1. Co2RuO4 in Imma, -1% uniaxial strain along [010]: PBE calculated band gap 0.0 eV
2. SrHfO$_3$ in R3m, at p = 20 GPa: GW (G0W0 from PBE) calculated band gap 5.6 eV [lab value: SrHfO3 (cubic perovskite, Pm-3m) at ambient pressure: band gap = 6.1 eV]
3. paraelectric LiNbO$_3$ in R-3c: PBE calculated band gap 2.4 eV [lab value: LiNbO3 (trigonal, R3c): band gap = 4.0 eV]
4. alpha-LiH2N in I-4, at 2 GPa: HSE06@PBE calculated band gap 5.1 eV